r2SCAN+rVV10 gives MgCdTe₂ (space group Pmc2₁) a spontaneous polarization of 43.9 μC/cm², a switching energy barrier ΔE (upper limit) of 119 meV per atom, a polar well depth ΔE per atom (upper bound) of 119 meV per atom, an upper limit of the intrinsic coercive field of 29.3 MV/cm and an E_nonpolar − E_polar of 119 meV per atom. r2SCAN gives MnSe (space group P63mc) a spontaneous polarization of 53.6 μC/cm², a switching energy barrier ΔE (upper limit) of 67.9 meV per atom, a polar well depth ΔE per atom (upper bound) of 67.9 meV per atom, an upper limit of the intrinsic coercive field of 28.1 MV/cm and an E_nonpolar − E_polar of 67.9 meV per atom. r2SCAN+U predicts that BaMn₂Ti₂O₇ (space group Imm2) has a spontaneous polarization of 92.3 μC/cm², a switching energy barrier ΔE (upper limit) of 33.4 meV per atom, a polar well depth ΔE per atom (upper bound) of 33.4 meV per atom, an upper limit of the intrinsic coercive field of 17.3 MV/cm and an E_nonpolar − E_polar of 33.4 meV per atom. r2SCAN gives Mg₂InNbO₆ (space group R3) a spontaneous polarization of 87.3 μC/cm², a switching energy barrier ΔE (upper limit) of 87.2 meV per atom, a polar well depth ΔE per atom (upper bound) of 53.9 meV per atom, an upper limit of the intrinsic coercive field of 54.4 MV/cm and an E_nonpolar − E_polar of 53.9 meV per atom. r2SCAN predicts that SbP₃O₉ (space group Cc) has a spontaneous polarization of 8.9 μC/cm², a switching energy barrier ΔE (upper limit) of 34.8 meV per atom, a polar well depth ΔE per atom (upper bound) of 34.8 meV per atom, an upper limit of the intrinsic coercive field of 88.4 MV/cm and an E_nonpolar − E_polar of 34.8 meV per atom. r2SCAN+rVV10 predicts that MgZnSe₂ (space group Pmn2₁) has a spontaneous polarization of 54.2 μC/cm², a switching energy barrier ΔE (upper limit) of 119 meV per atom, a polar well depth ΔE per atom (upper bound) of 119 meV per atom, an upper limit of the intrinsic coercive field of 29.3 MV/cm and an E_nonpolar − E_polar of 119 meV per atom. r2SCAN gives K₃Ti(O₂)₂F₃ (space group Cmcm) a spontaneous polarization of 0.0 μC/cm². r2SCAN+U gives Ba₂VO(PO₄)₂ (space group C2/c) a spontaneous polarization of 0.0 μC/cm². r2SCAN gives stillwellite-type LaSiBO₅ (space group P3₁21) a spontaneous polarization of 0.0 μC/cm². r2SCAN predicts that Mg₂InVO₆ (space group R3) has a spontaneous polarization of 105 μC/cm², a switching energy barrier ΔE (upper limit) of 88.4 meV per atom, a polar well depth ΔE per atom (upper bound) of 70.3 meV per atom, an upper limit of the intrinsic coercive field of 47.7 MV/cm and an E_nonpolar − E_polar of 70.3 meV per atom. r2SCAN gives BiGaO₃ (space group Pmc2₁) a spontaneous polarization of 127 μC/cm², a switching energy barrier ΔE (upper limit) of 100 meV per atom, a polar well depth ΔE per atom (upper bound) of 100 meV per atom, an upper limit of the intrinsic coercive field of 24.4 MV/cm and an E_nonpolar − E_polar of 100 meV per atom. r2SCAN gives wurtzite BeTe (space group P63mc) a spontaneous polarization of 58.5 μC/cm², a switching energy barrier ΔE (upper limit) of 225 meV per atom, a polar well depth ΔE per atom (upper bound) of 225 meV per atom, an upper limit of the intrinsic coercive field of 47.0 MV/cm and an E_nonpolar − E_polar of 225 meV per atom.